The reaction C8H17S* → C8H17* + S* at a full inhibitor layer of 1-octanethiol (bound by OctSH → C8H17S* + ½ H2; 6.1 per nm²) on clean (110) facet of W (lateral cell area: 1.48 nm²) was studied in RPBE//r2SCAN+rVV10 (remark: r2SCAN+rVV10 missed its lab check on layers' densities and losses; the products may lie far above their lowest places), where its reaction energy to the adsorbed products equals 0.48 eV. The reaction Ru(PhEt)(Et-chd) → Ru(PhEt)* + Et-chd (Ru(PhEt)(Et-chd) = (1-ethyl-1,4-cyclohexadiene)(ethylbenzene)ruthenium) on a-InGaZnO4 with an OH site density of 6.9 sites/nm² (lateral cell area: 1.16 nm²) was studied in HSE06-D3(BJ)//r2SCAN+rVV10 (remark: not checked against measurements; one patch of a glass that a learned potential made; the slab has a lower form), where its reaction energy from the separated reactants to the adsorbed products equals -0.43 eV, its E(separated products) − E(separated reactants) equals 0.47 eV, its E(separated products) − E(separated reactants), with the surface annealed equals 0.16 eV and its desorption energy of the gaseous by-product equals 0.91 eV. The reaction Mo(PhEt)2 → Mo(PhEt)* + PhEt (Mo(PhEt)2 = bis(ethylbenzene)molybdenum) on (101) face of α-cristobalite (SiO2) bearing 4.9 silicon–hydrogen bonds per square nanometer (lateral cell area: 1.63 nm²) was studied in ωB97M-V//r2SCAN+rVV10 (remark: not checked against measurements), where its E(separated products) − E(separated reactants) equals 1.65 eV. The reaction Si(nPr)(OMe)3 → C6H15O3Si* + H* (by C-H scission; Si(nPr)(OMe)3 = trimethoxy(propyl)silane) on clean (0001) facet of Co (lateral cell area: 1.47 nm²) was studied in RPBE//r2SCAN+rVV10 (remark: not checked against measurements), where its reaction energy from the separated reactants to the adsorbed products, with the surface annealed equals 1.17 eV. Within r2SCAN+rVV10, the reaction Ru(tmm)(CO)3 → Ru(tmm)(CO)2* + CO* (Ru(tmm)(CO)3 = tricarbonyl(trimethylenemethane)ruthenium) at a full inhibitor layer of thiophene (bound by thiophene → C4H3S* + ½ H2; 4.7 per nm²), less one molecule per cell, on clean (111) facet of Cu (lateral cell area: 1.48 nm²) (remark: not checked against measurements; the inhibitors move aside, over an unknown barrier) is found to have a reaction energy from the separated reactants to the adsorbed products of -0.16 eV. Within RPBE//r2SCAN+rVV10, the reaction C7H18NSi* + H2 → SiMe3(NEt2) + H* at a full inhibitor layer of (diethylamino)trimethylsilane (bound by SiMe3(NEt2) → SiC7H18N* + ½ H2; 1.9 per nm²) on clean (0001) facet of Ru (lateral cell area: 1.57 nm²) (remark: r2SCAN+rVV10 missed its lab check on layers' densities and losses; other bonds change too) is found to have an E(separated products) − E(separated reactants) of -2.17 eV and a desorption energy of the gaseous by-product of -1.57 eV. Within r2SCAN+rVV10, the reaction [C4H11O3Si]H* + MoO2Cl2 → [C4H11O3Si]MoO2Cl* + HCl at a full inhibitor layer of butyltrihydroxysilane (bound by Si(nBu)(OH)3 → SiC4H11O3* + ½ H2; 5.2 per nm²) on clean (110) facet of Mo (lateral cell area: 1.54 nm²) (remark: not checked against measurements; the reference layer relaxed to a lower form) is found to have an E(separated products) − E(separated reactants) of -0.14 eV. Within rev-vdW-DF2//r2SCAN+rVV10, the reaction Hf(OiPr)4 → Hf(OiPr)3* + OiPr* (Hf(OiPr)4 = tetraisopropoxohafnium) on amorphous HfO2 with 6.7 OH per nm² (2.39 nm² cell) (remark: not checked against measurements; one patch of a glass that a learned potential made; other bonds change too) is found to have a reaction energy from the separated reactants to the adsorbed products of -2.22 eV. The reaction O-H* + RuCp2 → O-Ru(C5H5)* + CpH (RuCp2 = bis(cyclopentadienyl)ruthenium) on Ru(0001) surface covered by disordered RuO2 with 3.8 OH/nm² (Ru native-oxide model) (lateral cell area: 1.57 nm²) was studied in r2SCAN+rVV10 (remark: not checked against measurements; one patch of a glass that a learned potential made), where its reaction energy from the separated reactants to the adsorbed products equals -0.55 eV, its E(separated products) − E(separated reactants) equals 0.92 eV, its E(separated products) − E(separated reactants), with the surface annealed equals 0.48 eV and its desorption energy of the gaseous by-product equals 1.47 eV. Within optB88-vdW//r2SCAN+rVV10, the reaction [C5H7O2]* + Zr(NMe2)4 → NMe2* + [C5H7O2]Zr(NMe2)3* (Zr(NMe2)4 = tetrakis(dimethylamido)zirconium) at a full inhibitor layer of acetylacetone (enol) (bound by Hacac + OH* → C5H7O2* + H2O; 3.0 per nm²) on hydroxylated m-ZrO2(-111) with 4.5 × 10¹⁴ bridging OH/cm² (lateral cell area: 1.33 nm²) (remark: not checked against measurements; other bonds change too) is found to have a reaction energy from the separated reactants to the adsorbed products of 1.39 eV. Within ωB97M-V//r2SCAN+rVV10, the reaction Ru(dmbd)(CO)3 → Ru(dmbd)(CO)2* + CO (Ru(dmbd)(CO)3 = tricarbonyl(2,3-dimethylbutadiene)ruthenium) on Si(110) at 1 ML H coverage (one H on every top-layer Si) (lateral cell area: 1.25 nm²) (remark: not checked against measurements) is found to have a reaction energy from the separated reactants to the adsorbed products of 0.38 eV, an E(separated products) − E(separated reactants) of 0.55 eV and a desorption energy of the gaseous by-product of 0.16 eV. The reaction Mo(MeCp)(CO)(NO)* + H2 → MoH(CO)(NO)* + MeCpH on amorphous MoO3 with 4.1 OH per nm² (a model of molybdenum's native oxide), carrying the product of Mo(MeCp)(CO)2(NO) → Mo(MeCp)(CO)(NO)* + CO (lateral cell area: 1.46 nm²) was studied in optB88-vdW//r2SCAN+rVV10 (remark: not checked against measurements; its electronic state is in doubt; one patch of a glass that a learned potential made; the precursor's own reaction is doubtful), where its E(separated products) − E(separated reactants) equals 1.67 eV and its desorption energy of the gaseous by-product equals 1.16 eV. Within optB88-vdW//r2SCAN+rVV10, the reaction O-H* + MoO2Cl2 → O-MoO2Cl* + HCl at a full inhibitor layer of butylphosphonic acid (bound by BuPO3H2 + OH* → PC4H10O3* + H2O; 1.4 per nm²) on a-WO3 surface (4.1 OH nm⁻²) representing the native oxide of tungsten (lateral cell area: 1.46 nm²) (remark: not checked against measurements; one patch of a glass that a learned potential made) is found to have a reaction energy from the separated reactants to the adsorbed products of -0.53 eV and an E(separated products) − E(separated reactants) of -0.04 eV. The reaction Ru(cymene)(chd) → C16H21Ru* + H* (by C-H scission; Ru(cymene)(chd) = (1,3-cyclohexadiene)(p-cymene)ruthenium) on clean (111) facet of Pt (lateral cell area: 1.07 nm²) was studied in rev-vdW-DF2//r2SCAN+rVV10 (remark: not checked against measurements; its electronic state is in doubt), where its reaction energy from the separated reactants to the adsorbed products equals -2.27 eV. Within rev-vdW-DF2//r2SCAN+rVV10, the reaction Mo(PhEt)2 → C16H19Mo* + H* (by C-H scission; Mo(PhEt)2 = bis(ethylbenzene)molybdenum) on bare TiSi2(001) in the C54 phase (lateral cell area: 1.57 nm²) (remark: not checked against measurements; a structure isn't fully relaxed; the slab has a lower form) is found to have a reaction energy from the separated reactants to the adsorbed products of -2.88 eV. The reaction [C6H5N]H* + Hf(NMe2)4 → [C6H5N]Hf(NMe2)3* + HNMe2 (Hf(NMe2)4 = tetrakis(dimethylamido)hafnium) at a full inhibitor layer of aniline (bound by aniline → C6H6N* + H*; 2.7 per nm²) on bare NiSi(010) slab cut from the Pnma cell with b as its shortest edge (lateral cell area: 1.13 nm²) was studied in rev-vdW-DF2//r2SCAN+rVV10 (remark: not checked against measurements; other bonds change too; the slab has a lower form), where its reaction energy from the separated reactants to the adsorbed products equals -0.45 eV and its E(separated products) − E(separated reactants) equals 0.29 eV.